DFT results

GGA-PBE run on B2 AlIr, substitutional cadmium on the aluminum site, 1-in-16 replacement (remark: doubtful: it includes the strain energy of another functional's geometry) finished: substitution energy = 2.29 eV
PET-OMat-S (machine-learned potential) run on PdPtSi2 (P2_1/m) finished: cell volume per atom = 15.2 Å³/atom